Calculated properties

Q: What does HSE06@PBE give for CdO2Sn in P4mm?
A: The calculated lowest direct bandgap is 1.475 eV.

Task: estimate the PET-MAD-S 1.6 (machine-learned potential) result for MoO12W3 in P4/mmm.
Answer: lowest Γ-point phonon frequency excluding acoustic modes (imaginary reported as negative) -335.1 1/cm

Task: estimate the r2SCAN result for C5Ge2Si4Sn3 in Cm.
Answer: minimum first-shell distance around Si 1.819 Å and maximum first-shell Si–neighbour separation r_max 2.001 Å

Task: estimate the PBE+U result for CoMo2O9Sr3 in Cmcm.
Answer: formation energy per atom -2.5 eV/atom